First-principles data

Task: estimate the DFT-PBE result for Ag11CuSn4 (space group Fmm2) (+3% biaxial strain in the (010) plane).
Answer: V/N 19.7 A^3/atom

Task: estimate the PET-OMat-S (machine-learned potential) result for Mg2Cd3S4Te (space group I-4m2).
Answer: frequency of the lowest Γ-point optical mode (negative values denote imaginary frequencies) 29.84 cm^-1

Task: estimate the DFT (LDA) result for ordered Sc0.5In0.5N (space group P3m1).
Answer: ΔHf -1.06 eV atom⁻¹

Task: estimate the RPBE result for Y2CdSe4 (space group Fd-3m) (at 1.5 GPa).
Answer: theoretical band gap 0.61 eV

Task: estimate the DFT-r2SCAN result for a freestanding sheet of WSeTe (biaxially strained in plane by +1.2%).
Answer: ionization potential (IP) 5.04 eV

Q: What does DFT-PBE give for Sr2PbTiO6 (space group I4/m)?
A: The conduction-band effective mass is 0.39 m₀.

Q: What does SCAN give for MoRu2Ir2Al4 (space group P3m1) (+3% uniaxial strain along [0001])?
A: The V/N is 16.6 A^3/atom.

Task: estimate the DFT-PBEsol result for Nb2CGe MAX phase.
Answer: V/N 14.1 A^3/atom

Q: What does DFT-PBEsol give for TaMo2CN2 (space group Cm) ((100) biaxial strain, ε = -1.6%)?
A: The density of states N(E) averaged over approximately EF ± 0.2 eV is 0.291 states/eV per atom, the elastic strain energy is 13.30 meV atom⁻¹ and the average in-plane stress (σxx + σyy)/2 (tensile > 0) is -13.04 GPa.

Q: What does DFT-HSE06 give for ordered Hf0.5Ti0.5O2 (space group Pc) (+1.5% strain along [001], no Poisson relaxation)?
A: The theoretical minimum direct band gap is 4.989 eV.

Q: What does DFT-PBE give for La4PdNiO8 (space group C2/m) (remark: not the ground state)?
A: The a is 13.42 Å, the b-axis lattice constant is 3.934 Å, the c-axis length is 8.115 Å, the theoretical density is 6.682 g/cm³, the ⟨dNN⟩ is 2.144 Å and the ∠(a, c) of the conventional cell is 100.2 deg.

Task: estimate the PW91 result for cubic boron arsenide (space group F-43m).
Answer: conduction-band effective mass 0.30 m₀

Task: estimate the PBE+D3(BJ) result for WMoS2Se2 (space group P-6m2) ((0001) biaxial strain, ε = +2%).
Answer: V/N 19.1 A^3/atom

Q: What does DFT-PBEsol give for dicobalt germanide (space group Pnma)?
A: The net magnetic moment μ is 0.25 μB per atom.

Q: What does PBE0@PBE give for Ga2AlP3 (space group P3m1)?
A: The theoretical minimum direct band gap is 3.508 eV.

Task: estimate the DFT-PBE result for GeSiCSn (space group Cm) (+1.5% biaxial strain in the (100) plane).
Answer: V/N 19.8 A^3/atom